| Formula | Symmetry | Case | Functional | Result |
|---|---|---|---|---|
| Pd₂Sr₂Ge₃ | Cmcm, no. 63 | - | DFT-r2SCAN | volume 21.5 Å³ per atom |
| NbLi₂F₆ | P-31m, no. 162 | - | DFT-r2SCAN | largest spin moment within a sphere 0.50 μB |
| KMoO₆P | Fddd, no. 70 | - | DFT-r2SCAN | bulk modulus 43 GPa |
| Nb₆ScKCl₁₈ | R3, no. 146 | - | DFT-r2SCAN | field gradient Vzz (K) -0.07 ×10²¹ V/m²; field gradient's asymmetry (K) 0.00; quadrupole coupling size (K) 0.102 MHz; highest NQR line (K) 0.051 MHz; field gradient Vzz (Sc) -0.23 ×10²¹ V/m²; field gradient's asymmetry (Sc) 0.00 |
| Mg2ZrTa3N6 | C2/m | - | DFT-r2SCAN | states at the Fermi level 0.26 per eV per atom |
| B₂S₃ | P2₁/c, no. 14 | - | r2SCAN+rVV10 shifted to the HSE06 gap | onset of direct absorption at 1 per μm 3.55 eV; calculated onset above band gap 0.68 eV; onset of direct absorption at 10 per μm 3.68 eV; direct absorption at 589 nm 0.00 per μm; efficiency of an ideal solar cell 0.5 μm thick by direct absorption 0.9 % |
| Pd₃La₂P₄ | P-4m2, no. 115 | - | DFT-r2SCAN | states at the Fermi level per eV per atom of its element (La 5d) 0.33; states at the Fermi level per eV per atom of its element (La 4f) 0.099; states at the Fermi level per eV per atom of its element (Pd 4d) 0.26; states at the Fermi level per eV per atom of its element (P 3p) 0.28 |
| Zn₃IrSc₄ | P4/mmm, no. 123 | - | DFT-r2SCAN | plasma frequency 4.47 eV; rms Fermi velocity 4.65 ×10⁵ m/s; resistivity times mean free path 12.2 ×10⁻¹⁶ Ω m²; lowest plasma frequency 4.09 eV; highest plasma frequency 4.64 eV; resistivity times mean free path along best axis 11.5 ×10⁻¹⁶ Ω m² |
| U2Pt2Sn | P42/mnm | - | DFT-r2SCAN | electrons per atom (filled shells, Sn 5s) 1.3; band centre from the Fermi level (filled shells, Sn 5s) -7.50 eV; electrons per atom (filled shells, Sn 5p) 2.5; band centre from the Fermi level (filled shells, Sn 5p) -2.81 eV |
| BiSn₃Pd₄Ca₂ | P-4m2, no. 115 | - | DFT-r2SCAN | volume 23.1 Å³ per atom |
| Pd₂La₃B₂N₃ | I4/mmm, no. 139 | - | DFT-r2SCAN | nearest neighbours (B–N) 1.41 Å; nearest neighbours (Pd–B) 2.31 Å; nearest neighbours (La–N) 2.54 Å |
| Ga₂PdZr | P4/mmm, no. 123 | - | DFT-r2SCAN | interband ε2 (3 eV) 15; interband ε2 (5 eV) 10 |
| GaInMgTe₄ | I-4, no. 82 | - | r2SCAN+rVV10 shifted to the HSE06 gap | refractive index at 589 nm (across c) 3.30; refractive index at 589 nm (along c) 3.25 |
| In₉Ir₂ | P2₁/c, no. 14 | Ir-193 Moessbauer spectrometry | DFT-r2SCAN | isomer shift against Ir metal (Ir) -0.97 mm/s |
| MgInGe | P-62m | - | DFT-r2SCAN | mean Bader basin volume (Mg) 7.1 Å³; mean Bader basin volume (In) 25.6 Å³; mean Bader basin volume (Ge) 32.3 Å³ |
| InTcPa | C2/m, no. 12 | - | DFT-r2SCAN | absorption of a small sphere in water (400 to 700 nm) 12 μm²/μm³; absorption of a small sphere in water (700 to 1350 nm) 4.2 μm²/μm³ |